- tungstenite (WS2) [P6_3/mmc], Ir_W defect: G0W0 from r2SCAN + r2SCAN+rVV10 relaxation energies (remark: spin-orbit coupling matters here, and is left out; less sure for a partly filled d or f shell; not converged with the cell's size; not checked against measurements) ε(+/0) − Ev 0.30 eV, ε(0/-) − Ev 0.83 eV
- the reaction Ti(NH3)Br2* → Ti(HBr)(NH2)Br* on N/Ti-terminated TiN(100): rev-vdW-DF2 (remark: this method missed its lab check) activation barrier relative to the adsorbed reactant 1.68 eV
- Y,Gd-codoped polar orthorhombic (Pca2_1) HfO2 with Y on 3.12% and Gd on 3.12% of the cation sites and compensating vacancies on 1.56% of the O sites, 0 GPa, Hf30YGdO63 quasirandom supercell, single configuration, single domain, 1-axis on the long axis, 3-axis on the polarization vector as defined from cubic fluorite: LDA (remark: not checked against measurements) piezoelectric coefficient d33 -2.8 pm/V, piezoelectric coefficient d31 -0.8 pm/V, piezoelectric coefficient d32 -2.1 pm/V, piezoelectric coefficient d15 -1.3 pm/V, piezoelectric coefficient d24 7.5 pm/V, effective thin-film piezoelectric constant d33,f, clamped in plane, along c -3.78 pm/V
- IrAl [Pm-3m], free-standing 0.75 nm thick (100) film, conduction along [011] at 300 K, 5 layers of atoms, each face ending in aluminum: r2SCAN (remark: not checked against measurements; magnetic here, unlike the bulk, perhaps spuriously) G_ball/W 3.99 G₀/nm, ballistic conductance per unit area 0.413 ×10¹⁵ S/m², ballistic conductance per unit area relative to bulk 1.35, σ/σ_bulk (same constant τ) 0.947, ballistic conductance fraction max(G↑, G↓)/(G↑ + G↓) 50 %
- gas-phase reaction ZnMe(iBu) → ZnHMe + Me2C=CH2: ωB97M-V//PBE0-D3(BJ) (remark: not checked against measurements) one-step activation enthalpy at 298 K 177.0 kJ mol⁻¹, one-step activation free energy at 298 K and 1 bar 180 kJ mol⁻¹, one-step activation free energy at 500 K and 1 bar 181 kJ mol⁻¹, one-step activation free energy at 700 K and 1 bar 182 kJ mol⁻¹
- Rh(acac)3–O2–NH3 thermal ALD process for Rh on Rh(111), doses: 10 Pa for 2 s then 100 Pa for 10 s then 100 Pa for 10 s, with 5 s purges, acac: acetylacetonate: a mean-field microkinetic model on r2SCAN+rVV10//rev-vdW-DF2 (worse than guessing on published processes) (remark: this model missed its lab check; the model has no sink for the precursor's carbon, so any that stays limits growth; no sign that the precursor is stable; the slab's lower magnetic state isn't used) upper bound of the ALD temperature window, 50–400 °C scan 400 °C
- monoclinic (P21/c) ZrO2 with La on 6.25% of the cation sites and compensating vacancies on 1.56% of the O sites, clamped to the polar phase's (001) plane at +1% biaxial strain, in its own lowest orientation, one quasi-random Zr30La2O63 cell: r2SCAN (remark: not checked against measurements) mean static dielectric constant at fixed strain 22.0, ε⊥ at constant strain (long axis ∥ film normal, twofold axis in the film plane) 18.3, direction-averaged optical permittivity 4.85, lowest principal static κ at fixed strain 18.1, middle principal static relative permittivity at fixed strain 23.8, largest principal low-frequency dielectric constant, clamped (fixed strain) 24.1
- Ta(NH)Cl3 on N-terminated ε-TaN(10-11): rev-vdW-DF2 (remark: some starts fell apart, so it may be short-lived) sum of net atomic Bader charges over the adsorbate -0.89 e, ΔΦ upon adsorption (1 adsorbate per 1.12 nm²) 0.89 eV, wavenumber of the stiffest harmonic adsorbate mode 3327 cm^-1
- the aqueous equilibrium [In(H2O)6]³⁺ + C5HF6O2⁻ ⇌ [In(C5HF6O2)(H2O)4]²⁺ + 2 H2O, ligand, in any protonation state: hexafluoroacetylacetonate: PBE0-D3(BJ)/SMD//B3LYP-D4 with 12 explicit outer waters (remark: the same calculation in ωB97M-V/SMD missed its lab check; the method's mean absolute error on like measurements is 2.2 log units) log stability constant (log₁₀ K) at 25 °C 5.9
- Lu3NiGa5 [P-62m], geometry optimized at the r²SCAN level: PBEsol + Boltzmann transport with a constant mean free path (remark: the same calculation in r2SCAN missed its lab check; the mean Hall coefficient's sign depends on the scattering that is assumed) ordinary Hall effect (OHE) coefficient in a weak a-axis magnetic field at 295 K (negative for electrons) -0.294 ×10⁻¹⁰ m³/C, low-field ordinary Hall coefficient RH at 295 K for B ∥ c -4.96 ×10⁻¹⁰ m³/C, ordinary ⟨RH⟩ (295 K, B → 0, orientation average) -1.85 ×10⁻¹⁰ m³/C
- a-InGaZnO4 (low density, 4.75 g/cc), O atom (bonded to 1 In and 3 Zn; 3.55 Å from the defect) at interstitial H (charge -1; as H on metal; nearest metals Ga at 1.7 Å, Zn at 1.7 Å, Zn at 3.4 Å, In at 3.6 Å and Zn at 3.6 Å): r2SCAN (remark: such values missed their lab check; a learned potential made the glass; usually not the lowest form at this charge; the sign means little, as η is near 1) NQCC C_Q for ¹⁷O 2.98 MHz, quadrupole asymmetry parameter η 0.96
- amorphous In-Zn oxide (In:Zn = 1:1), O atom (bonded to 3 In and 2 Zn at 2.16 to 2.40 Å), defect-free, quenched sample 4: LAK on r2SCAN geometries (remark: such values missed their lab check; a learned potential made the glass; the sign means little, as η is near 1) NQCC C_Q for ¹⁷O -1.63 MHz